DFT results

With HSE06@PBE, we obtain for Mg3Bi2S2Cl8 (C2/m, monoclinic) a calculated minimum direct band gap of 3.054 eV.

With HSE06, we obtain for InP a calculated minimum direct band gap of 1.070 eV. When InP (F-43m) is measured, the band gap is 1.35 eV (sphalerite, at Γ).

Calculations on tetragonal BaTiO3 (P4mm, tetragonal) with HSE06 yield a calculated minimum direct band gap of 3.607 eV. In experiments on it, the smallest direct gap is 3.05 eV (298 K, optical absorption).

With PBE, we obtain for Ge5SiN8 (R-3m) (+2% biaxial strain in the (10-10) plane, other dimensions held) a calculated minimum direct band gap of 1.807 eV.

With HSE06@PBE, we obtain for InGa2AlS6 (R3) a calculated minimum direct band gap of 2.118 eV.

With GW (G₀W₀@PBEsol), we obtain for ordered Hf0.5Zr0.5O2 (P-4m2, tetragonal) a calculated minimum direct band gap of 6.050 eV.

Calculations on rocksalt CsCl (constrained to the CsBr lattice) with PBE0@PBE yield a calculated minimum direct band gap of 6.708 eV. In the lab, unstrained CsCl (Pm-3m) shows a band gap of 8.3 eV.

Calculations on ordered Cd0.5Zn0.5O (P3m1, trigonal) with PBE (remark: doubtful: the gap is so narrow that the bands may be crossed or inverted) yield a calculated minimum direct band gap of 0.087 eV.

With PBEsol, we obtain for a two-dimensional (2D) nanosheet of Sn2PtS2Se4 (biaxially strained in plane by +1.6%) a calculated minimum direct band gap of 1.282 eV.

With PBE, we obtain for rorisite (CaFCl) (P4/nmm, tetragonal) a calculated minimum direct band gap of 5.686 eV.

Calculations on ordered Si0.5Ge0.5 (P63mc, hexagonal) with PW91 yield a calculated minimum direct band gap of 0.285 eV.

Calculations on AlN with GW (G₀W₀@PBE) yield a calculated minimum direct band gap of 5.492 eV. As measured, AlN (P63mc) has a band gap of 6.0 eV (hexagonal).